Simulation summary

Crystal, Symmetry, System, Theory, Remark, Result, experimental value
Ga2InBAs4 (010), Cm, d_slab = 7.8 Å, DFT (PBEsol), -, CBM depth below vacuum 4.21 eV, -
open-framework Si (Si24), Cmcm, -, hybrid DFT (HSE06), -, calculated energy gap 1.03 eV, "band gap 1.3 eV (open-framework Si24, quasidirect)"
Cs2BiF6, P-3m1, -, MS0, "doubtful: the average over energy may be far from the value at the Fermi level itself, and can even change the other way", DOS near EF (about ±0.4 eV) 0.305 states/eV per atom, -
GaIn6As5Sb2, Cm, "substitutional lead impurity at the indium site (Pb_In) (site 1 of 6), sublattice concentration 1/18", DFT (r2SCAN), -, "a 7.580 angstrom; lattice parameter b 4.374 angstrom; unit cell dimension c 25.34 angstrom; ⟨dNN⟩ (dopant site, 4-fold coordination) 2.857 angstrom; volume change per atom 0.986 %", -